DFT results

| Crystal | Symmetry | System | Theory | Result |
|---|---|---|---|---|
| tetragonal AlV$_{3}$ | P4/mmm, tetragonal | - | HSE06 | electronic density of states near the Fermi level (within about 0.2 eV) 0.521 states/eV per atom; Fermi-surface average of v$_{F}$ 3.678 10⁵ m/s |
| trigonal Ni$_{2}$Co$_{3}$Rh | P3m1, trigonal | (11$\bar{2}$0) surface, 7.6-Å-thick slab | r2SCAN | electronic density of states near the Fermi level (within about 0.2 eV) 0.937 states/eV per atom; spin polarization ratio near the Fermi energy -55.45 %; largest atomic spin magnetic moment 2.175 μ_B |
| SrGaSi | P-6m2 | (11-20) surface, 16.6 Å film | HSE06 | electronic density of states near the Fermi level (within about 0.2 eV) 0.245 states/eV per atom |
| hexagonal In$_{3}$Ir$_{2}$Ti$_{3}$ | P$\bar{6}$2m, hexagonal | (10$\bar{1}$0) surface, 6.3-Å-thick slab | BEEF-vdW | electronic density of states near the Fermi level (within about 0.2 eV) 0.842 states/eV per atom |
| Ca5Ag | P4/mmm | (110) surface, 8.0 Å film | r2SCAN | electronic density of states near the Fermi level (within about 0.2 eV) 1.056 states/eV per atom |
| hexagonal AuCr$_{4}$GeC$_{2}$ | P$\bar{6}$m2, hexagonal | (11$\bar{2}$0) surface, 4.3-Å-thick slab | r2SCAN | electronic density of states near the Fermi level (within about 0.2 eV) 0.546 states/eV per atom; spin polarization ratio near the Fermi energy 7.20 %; largest atomic spin magnetic moment 2.550 μ_B |
| tetragonal Np | P4/nmm, tetragonal | (100) surface, 9.1-Å-thick slab | MS-B86bl | electronic density of states near the Fermi level (within about 0.2 eV) 2.873 states/eV per atom |
| Ru$_{2}$WTa$_{3}$ | - | (101)-oriented film, ~9 Å thick ({310} of the parent cubic lattice), outermost Ru replaced by Pt | N12 | electronic density of states near the Fermi level (within about 0.2 eV) 0.858 states/eV per atom |